We ran DD-RSH-CAM on Ba7Sb4O (C2/m, monoclinic) and found that its computed largest energy gap near the Fermi level is 1.805 eV and its computed highest occupied to lowest unoccupied eigenvalue gap is 1.805 eV.
We ran HSE06 on Sn3CuAu2 (P6_322, hexagonal) (remark: doubtful: it includes the strain energy of another functional's geometry) and found that its E_form is -0.09 eV atom⁻¹.
We ran HSE06 on the (010) facet of Al2GaAsSb2 (Cm, monoclinic) (4.2 Å film) and found that its computed direct band gap is 2.152 eV.
We ran HSE06+D3(BJ) on a neutral vacancy on the O sublattice (next to 2 Bi) in Bi4BaO6Cl2 (I4/mmm, tetragonal) (26-atom cell, from the pure elements) (remark: doubtful: it includes the strain energy of another functional's geometry) and found that its E_f is 2.21 eV.
When the (010) facet of FeNbP (Pnma, orthorhombic) (5.3 Å film) is calculated with PBEsol, the total magnetic moment per atom is 0.22 μ_B/atom.
We ran PBEsol+DMFT on a Fe substitutional on Co (site 1 of 5) in Co4Rh (P-6m2, hexagonal) (12.5% Fe) and found that its max. long-lived d moment (PM state) is 1.479 μB and its instantaneous d-shell moment (maximum over sites) is 2.282 μB.
We ran HSE06 on the (100) surface of TiCo2Al2 (I4mm) (11.2 Å film) and found that its work function is 3.85 eV.
When Ni5Fe (P4/mmm, tetragonal) is calculated with PBEsol, the bulk modulus B is 220 GPa.